Computed values

| Compound | System | Functional | Remark | Result |
|---|---|---|---|---|
| amorphous Ga-Zn-O with Ga:Zn = 1:2 | Zn atom (bonded to 4 O; 3.26 Å from the defect) at interstitial H (charge -1; as H on metal; nearest metals Zn at 1.6 Å, Zn at 1.7 Å, Zn at 2.3 Å, Zn at 2.5 Å and Ga at 2.9 Å) | DFT-r2SCAN | such values missed their lab check; a learned potential made the glass; usually not the lowest form at this charge | ⁶⁷Zn NMR quadrupolar coupling parameter C_Q 19.4 MHz; electric field gradient asymmetry parameter 0.68 |
| amorphous Ga-Zn-O with Ga:Zn = 5:1 | Zn atom (bonded to 4 O; 3.91 Å from the defect) at interstitial H (charge -1; as a hydroxyl; nearest metals Ga at 2.4 Å, Ga at 2.5 Å, Ga at 2.6 Å, Ga at 2.6 Å and Ga at 2.9 Å) | LAK on r2SCAN geometries | such values missed their lab check; a learned potential made the glass; metals trap two of the electrons; includes a lasting rearrangement of the glass | ⁶⁷Zn NMR quadrupolar coupling parameter C_Q 21.4 MHz |
| amorphous In-Zn-O with In:Zn = 1:3 | Zn atom (bonded to 4 O; 2.32 Å from the defect) at interstitial H (charge +1; as a hydroxyl; nearest metals Zn at 2.3 Å, Zn at 2.4 Å, In at 2.7 Å, Zn at 2.9 Å and Zn at 3.2 Å) | HSE06 on r2SCAN geometries | such values missed their lab check; a learned potential made the glass; includes a lasting rearrangement of the glass | ⁶⁷Zn NMR quadrupolar coupling parameter C_Q 32.8 MHz |
| InGaZnO4 in the amorphous state | Zn atom (bonded to 4 O; to 3 O without the defect; 2.56 Å from the defect) at interstitial H (charge +1; as a hydroxyl; nearest metals Zn at 2.6 Å, In at 2.6 Å, Ga at 2.6 Å, In at 2.7 Å and Zn at 2.8 Å) | HSE06 on r2SCAN geometries | such values missed their lab check; a learned potential made the glass; includes a lasting rearrangement of the glass | ⁶⁷Zn NMR quadrupolar coupling parameter C_Q 19.1 MHz |
| amorphous In-Ga-Zn oxide (In:Ga:Zn = 5:1:6) | Zn atom (bonded to 4 O; to 5 O without the defect; 2.70 Å from the defect) at an O vacancy (charge 0; the missing O was bonded to 1 In and 2 Zn; nearest metals In at 1.3 Å, Zn at 1.7 Å, Zn at 2.7 Å, Zn at 2.8 Å and Zn at 3.2 Å) | LAK on r2SCAN geometries | such values missed their lab check; a learned potential made the glass; includes a lasting rearrangement of the glass; the sign means little, as η is near 1 | ⁶⁷Zn NMR quadrupolar coupling parameter C_Q -21.7 MHz |
| amorphous Ga-Zn-O with Ga:Zn = 1:5 | Zn atom (bonded to 4 O; 3.24 Å from the defect) at an O vacancy (charge +2; the missing O was bonded to 2 Ga and 1 Zn; nearest metals Zn at 2.3 Å, Ga at 2.9 Å, Ga at 2.9 Å, Zn at 3.0 Å and Zn at 3.2 Å) | HSE06 on r2SCAN geometries | such values missed their lab check; a learned potential made the glass; includes a lasting rearrangement of the glass; the sign means little, as η is near 1 | ⁶⁷Zn NMR quadrupolar coupling parameter C_Q -32.7 MHz |
| amorphous In-Zn-O with In:Zn = 2:1 | Zn atom (bonded to 4 O at 1.86 to 2.11 Å), undefected host, quenched structure no. 6 | HSE06 on r2SCAN geometries | such values missed their lab check; a learned potential made the glass | ⁶⁷Zn NMR quadrupolar coupling parameter C_Q -37.6 MHz |
| amorphous In-Zn-O with In:Zn = 1:5 | Zn atom (neighbours O at 1.92, 1.94 and 2.14 Å; H at 1.62 Å; nearest metal Zn at 2.66 Å; 1.62 Å from the defect) at interstitial H (charge -1; as H on metal; nearest metals Zn at 1.6 Å, Zn at 1.9 Å, Zn at 2.1 Å, Zn at 3.0 Å and Zn at 3.1 Å) | HSE06 on r2SCAN geometries | such values missed their lab check; a learned potential made the glass; usually not the lowest form at this charge | ⁶⁷Zn NMR quadrupolar coupling parameter C_Q 27.1 MHz; electric field gradient asymmetry parameter 0.30 |
| amorphous In-Zn-O with In:Zn = 1:2 | Zn atom (bonded to 4 O; to 5 O without the defect; 2.43 Å from the defect) at an O vacancy holding two H (charge 0; as two H on metals; the missing O was bonded to 2 In and 2 Zn; nearest metals In at 2.1 Å, Zn at 2.2 Å, Zn at 2.4 Å, In at 2.8 Å and Zn at 3.0 Å) | LAK on r2SCAN geometries | such values missed their lab check; a learned potential made the glass; includes a lasting rearrangement of the glass | ⁶⁷Zn NMR quadrupolar coupling parameter C_Q 33.6 MHz |
| amorphous multicomponent oxide with In, Ga and Zn cations in a mole ratio of 2:1:3 | Zn atom (bonded to 5 O; 3.46 Å from the defect) at an O vacancy (charge +2; the missing O was bonded to 2 In and 1 Zn; nearest metals In at 2.3 Å, In at 2.5 Å, Zn at 2.8 Å, Ga at 2.9 Å and Ga at 3.0 Å) | LAK on r2SCAN geometries | such values missed their lab check; a learned potential made the glass | ⁶⁷Zn NMR quadrupolar coupling parameter C_Q 17.5 MHz |
| amorphous In-Ga-Zn oxide (In:Ga:Zn = 3:2:1) | Zn atom (bonded to 4 O; 2.76 Å from the defect) at an O vacancy holding one H (charge -1; as H on metal; the missing O was bonded to 2 In and 2 Ga; nearest metals Ga at 1.6 Å, In at 2.1 Å, Ga at 2.2 Å, In at 2.8 Å and Zn at 3.4 Å) | HSE06 on r2SCAN geometries | such values missed their lab check; a learned potential made the glass; it may ionize in a larger cell; metals trap two of the electrons, and in HSE06 such forms are almost never as stable as charge +1 | ⁶⁷Zn NMR quadrupolar coupling parameter C_Q 11.2 MHz |
| amorphous multicomponent oxide with In, Ga and Zn cations in a mole ratio of 1:1:2 | Zn atom (bonded to 4 O; 3.54 Å from the defect) at an O vacancy (charge 0; the missing O was bonded to 1 In and 2 Zn; nearest metals Zn at 1.9 Å, Zn at 2.0 Å, Ga at 2.7 Å, In at 2.7 Å and Zn at 3.5 Å) | HSE06 on r2SCAN geometries | such values missed their lab check; a learned potential made the glass | ⁶⁷Zn NMR quadrupolar coupling parameter C_Q 42.0 MHz |
| amorphous Ga-Zn oxide (Ga:Zn = 1:1) | Zn atom (bonded to 4 O at 1.91 to 2.31 Å), defect-free, quenched sample 3 | HSE06 on r2SCAN geometries | such values missed their lab check; a learned potential made the glass | ⁶⁷Zn NMR quadrupolar coupling parameter C_Q 37.3 MHz |
| amorphous multicomponent oxide with In, Ga and Zn cations in a mole ratio of 2:1:2 | Zn atom (bonded to 4 O at 1.95 to 2.00 Å), undefected host, quenched structure no. 7 | HSE06 on r2SCAN geometries | such values missed their lab check; a learned potential made the glass; the sign means little, as η is near 1 | ⁶⁷Zn NMR quadrupolar coupling parameter C_Q 12.9 MHz |
| amorphous In-Zn-O with In:Zn = 1:1 | Zn atom (bonded to 4 O; 3.70 Å from the defect) at interstitial H (charge -1; as a hydroxyl; nearest metals Zn at 2.6 Å, Zn at 2.6 Å, In at 2.7 Å, In at 2.7 Å and Zn at 3.0 Å) | HSE06 on r2SCAN geometries | such values missed their lab check; a learned potential made the glass; it may ionize in a larger cell; metals trap two of the electrons, and in HSE06 such forms are almost never as stable as charge +1; includes a lasting rearrangement of the glass | ⁶⁷Zn NMR quadrupolar coupling parameter C_Q 27.5 MHz |
| amorphous multicomponent oxide with In, Ga and Zn cations in a mole ratio of 1:2:1 | Zn atom (bonded to 4 O; 2.62 Å from the defect) at interstitial H (charge +1; as a hydroxyl; nearest metals Zn at 2.2 Å, Zn at 2.6 Å, Ga at 2.7 Å, Ga at 2.8 Å and In at 2.9 Å) | DFT-r2SCAN | such values missed their lab check; a learned potential made the glass | ⁶⁷Zn NMR quadrupolar coupling parameter C_Q -24.2 MHz; electric field gradient asymmetry parameter 0.64 |
| amorphous In-Ga-Zn oxide (In:Ga:Zn = 1:4:1) | Zn atom (bonded to 4 O; 3.71 Å from the defect) at interstitial H (charge -1; as H on metal; nearest metals Ga at 1.6 Å, Ga at 1.6 Å, Ga at 2.5 Å, Ga at 3.1 Å and Ga at 3.3 Å) | DFT-r2SCAN | such values missed their lab check; a learned potential made the glass; usually not the lowest form at this charge; includes a lasting rearrangement of the glass | ⁶⁷Zn NMR quadrupolar coupling parameter C_Q -24.0 MHz; electric field gradient asymmetry parameter 0.51 |
| amorphous Ga-Zn-O with Ga:Zn = 2:1 | Zn atom (bonded to 4 O; 2.88 Å from the defect) at an O vacancy (charge +2; the missing O was bonded to 3 Ga; nearest metals Ga at 2.3 Å, Ga at 2.4 Å, Ga at 2.7 Å, Zn at 2.9 Å and Ga at 3.1 Å) | HSE06 on r2SCAN geometries | such values missed their lab check; a learned potential made the glass; includes a lasting rearrangement of the glass | ⁶⁷Zn NMR quadrupolar coupling parameter C_Q 16.3 MHz |
| amorphous multicomponent oxide with In, Ga and Zn cations in a mole ratio of 5:1:3 | Zn atom (bonded to 4 O; 3.52 Å from the defect) at an O vacancy (charge 0; the missing O was bonded to 3 In and 1 Zn; nearest metals Zn at 1.7 Å, In at 2.0 Å, In at 2.2 Å, In at 2.8 Å and Zn at 3.0 Å) | LAK on r2SCAN geometries | such values missed their lab check; a learned potential made the glass; it may ionize in a larger cell | ⁶⁷Zn NMR quadrupolar coupling parameter C_Q 27.1 MHz |
| amorphous In-Ga-Zn oxide (In:Ga:Zn = 10:1:1) | Zn atom (bonded to 4 O; 3.82 Å from the defect) at an O vacancy (charge 0; the missing O was bonded to 3 In and 1 Ga; nearest metals Ga at 1.5 Å, In at 2.2 Å, In at 2.2 Å, In at 2.8 Å and In at 3.6 Å) | HSE06 on r2SCAN geometries | such values missed their lab check; a learned potential made the glass; the structure isn't a minimum in HSE06; includes a lasting rearrangement of the glass | ⁶⁷Zn NMR quadrupolar coupling parameter C_Q 26.4 MHz |